First-principles data

## monoclinic TaTiCo₂ (space group P2₁/m, monoclinic)
DFT-PBEsol results
heat of formation: -0.32 eV/atom

## trigonal CsPdO₆Br (space group P312, trigonal)
DFT-r2SCAN results
crystallographic density D_x: 4.641 g/cm³
average nearest-neighbor distance: 1.967 angstrom
length of lattice vector a: 5.017 angstrom
lattice constant c: 6.817 angstrom
average distance from the Br site to its 6 nearest neighbors: 1.815 angstrom